First-principles data

PBE predicts that Ru2CoPdSi8 (P2/m) (remark: doubtful: it includes the strain energy of another functional's geometry) has an E_f of -0.30 eV/atom.
PBEsol predicts that Li3Co2NbO6 (C2/m) has an E_f of -1.83 eV/atom.
r²SCAN+D3(BJ) predicts that Na2KS3 (Amm2) (remark: doubtful: it includes the strain energy of another functional's geometry) has an E_f of -1.10 eV/atom.
PBEsol gives WSi4C5 (R3m) an E_f of -0.04 eV/atom.
PBE gives HgBe2SeTe2 (I-4m2) an E_f of -0.31 eV/atom.
PBE predicts that La5Ni6In11 (Cmmm) has an E_f of -0.45 eV/atom.
MACE-MPA-0 (machine-learned potential) gives ordered PtNiSi0.5Ge1.5 (Pm) an E_f of -0.45 eV/atom.
PBE predicts that AsTaO4 (Pnna) has an E_f of -2.11 eV/atom.
SCAN gives W2MoTaS8 (P3m1) (remark: doubtful: it includes the strain energy of another functional's geometry) an E_f of -0.93 eV/atom.
r²SCAN gives NbWMo2 (Fm-3m) (remark: doubtful: it includes the strain energy of another functional's geometry) an E_f of -0.10 eV/atom.
PBE predicts that TaNb3As2N2 (Pmm2) (remark: doubtful: it includes the strain energy of another functional's geometry) has an E_f of -0.56 eV/atom.
LDA gives PbZnSSe (P4/mmm) an E_f of -0.38 eV/atom.
PBE gives SnSiO4 (P-3m1) an E_f of -1.62 eV/atom.
r²SCAN predicts that KBiS2 (R-3m) has an E_f of -0.95 eV/atom.
rSCAN predicts that SnTeO4 (Cmmm) (remark: doubtful: it includes the strain energy of another functional's geometry) has an E_f of -1.36 eV/atom.
PBEsol gives TiMoCN (R3m) (remark: doubtful: it includes the strain energy of another functional's geometry) an E_f of -0.99 eV/atom.
RPBE predicts that ordered In1.5Al0.5O3 (R3) (remark: doubtful: it includes the strain energy of another functional's geometry) has an E_f of -1.66 eV/atom.
PBE gives SiC (R3m) an E_f of 0.43 eV/atom. When SiC (phase not stated) is measured, the formation enthalpy is -0.338 eV/atom (298 K, marked uncertain).
PBE+U gives EuSmAl2 (Pbcm) an E_f of -0.29 eV/atom.
MACE-MPA-0 (machine-learned potential) gives CdMg2Sb2 (P-3m1) an E_f of -0.20 eV/atom.
MACE-MPA-0 (machine-learned potential) predicts that ZrTiGe2O8 (Immm) has an E_f of -2.51 eV/atom.
PET-OMAD-S (machine-learned potential) gives In4AlBAs6 (C222) an E_f of -0.10 eV/atom.
rVV10 predicts that Ga2B2N3As (Pmm2) has an E_f of 0.05 eV/atom.
rev-vdW-DF2 predicts that SnPbSTe (R3m) has an E_f of -0.25 eV/atom.
PBE+D3(BJ) gives AuSbPF (P3m1) an E_f of -0.26 eV/atom.
r²SCAN gives La2ScTl9 (P-3m1) (remark: doubtful: it includes the strain energy of another functional's geometry) an E_f of -0.32 eV/atom.
LDA predicts that ordered Cs0.75Rb0.25F (Cmmm) (remark: doubtful: it includes the strain energy of another functional's geometry) has an E_f of -2.97 eV/atom.
PBE predicts that ScYSi2O7 (C2) has an E_f of -3.15 eV/atom.
PBEsol gives Ba4TiSnO8 (C2/m) (remark: doubtful: it includes the strain energy of another functional's geometry) an E_f of -2.74 eV/atom.
LDA predicts that Mg4NSbI2 (I-4m2) has an E_f of -0.56 eV/atom.
rev-vdW-DF2 predicts that ordered FeSe0.25Te0.75 (P4mm) (remark: doubtful: it includes the strain energy of another functional's geometry) has an E_f of -0.08 eV/atom.
rSCAN gives InGaO3 (P63/mmc) an E_f of -1.96 eV/atom.